First-principles data

- V6MoAl (Amm2): DFT (r2SCAN) reflectance at a wavelength of 450 nm 55 %, reflectance at a wavelength of 550 nm 54 %, reflectance at a wavelength of 633 nm 60 %, reflectance at a wavelength of 650 nm 60 %
- K4Ag3Cl10 (I4/mmm): r2SCAN+rVV10 reflectance at a wavelength of 450 nm 2 %, reflectance at a wavelength of 550 nm 9 %, reflectance at a wavelength of 633 nm 29 %, reflectance at a wavelength of 650 nm 32 %
- Sc3Ni4P4 (Immm): DFT (r2SCAN) reflectance at a wavelength of 450 nm 46 %, reflectance at a wavelength of 550 nm 49 %, reflectance at a wavelength of 633 nm 50 %, reflectance at a wavelength of 650 nm 49 %
- Mg4Ir (I4/m): DFT (r2SCAN) reflectance at a wavelength of 450 nm 50 %, reflectance at a wavelength of 550 nm 57 %, reflectance at a wavelength of 633 nm 54 %, reflectance at a wavelength of 650 nm 54 %
- Sr2PdAg3Ga4 (P-4m2): DFT (r2SCAN) reflectance at a wavelength of 450 nm 66 %, reflectance at a wavelength of 550 nm 75 %, reflectance at a wavelength of 633 nm 77 %, reflectance at a wavelength of 650 nm 77 %
- Sc3RhAl3Ge2 (P-62m): DFT (r2SCAN) reflectance at a wavelength of 450 nm 50 %, reflectance at a wavelength of 550 nm 48 %, reflectance at a wavelength of 633 nm 49 %, reflectance at a wavelength of 650 nm 49 %
- Pd8SiBi2 (C2/m): DFT (r2SCAN) reflectance at a wavelength of 450 nm 48 %, reflectance at a wavelength of 550 nm 55 %, reflectance at a wavelength of 633 nm 58 %, reflectance at a wavelength of 650 nm 58 %
- ordered W0.5Mo0.5 (Cmme): DFT (r2SCAN) reflectance at a wavelength of 450 nm 57 %, reflectance at a wavelength of 550 nm 57 %, reflectance at a wavelength of 633 nm 58 %, reflectance at a wavelength of 650 nm 57 %
- Sr2Ir2CuSi3 (Amm2): DFT (r2SCAN) reflectance at a wavelength of 450 nm 41 %, reflectance at a wavelength of 550 nm 49 %, reflectance at a wavelength of 633 nm 51 %, reflectance at a wavelength of 650 nm 51 %
- La6CuIn5 (Cmmm): DFT (r2SCAN) reflectance at a wavelength of 450 nm 55 %, reflectance at a wavelength of 550 nm 59 %, reflectance at a wavelength of 633 nm 55 %, reflectance at a wavelength of 650 nm 56 %
- Hf3Au4Ge2 (P-62m): DFT (r2SCAN) reflectance at a wavelength of 450 nm 52 %, reflectance at a wavelength of 550 nm 46 %, reflectance at a wavelength of 633 nm 45 %, reflectance at a wavelength of 650 nm 45 %
- TaRu3 (Imm2): DFT (r2SCAN) reflectance at a wavelength of 450 nm 69 %, reflectance at a wavelength of 550 nm 66 %, reflectance at a wavelength of 633 nm 66 %, reflectance at a wavelength of 650 nm 66 %
- Sr2Pd4InGe3 (P-4m2): DFT (r2SCAN) reflectance at a wavelength of 450 nm 49 %, reflectance at a wavelength of 550 nm 69 %, reflectance at a wavelength of 633 nm 72 %, reflectance at a wavelength of 650 nm 72 %
- Y2Ni2In3 (C2/m): DFT (r2SCAN) reflectance at a wavelength of 450 nm 48 %, reflectance at a wavelength of 550 nm 54 %, reflectance at a wavelength of 633 nm 54 %, reflectance at a wavelength of 650 nm 53 %
- La2Rh2Ag (Immm): DFT (r2SCAN) reflectance at a wavelength of 450 nm 48 %, reflectance at a wavelength of 550 nm 48 %, reflectance at a wavelength of 633 nm 51 %, reflectance at a wavelength of 650 nm 51 %
- SrLa2Pt2 (P4/mbm): DFT (r2SCAN) reflectance at a wavelength of 450 nm 38 %, reflectance at a wavelength of 550 nm 44 %, reflectance at a wavelength of 633 nm 55 %, reflectance at a wavelength of 650 nm 56 %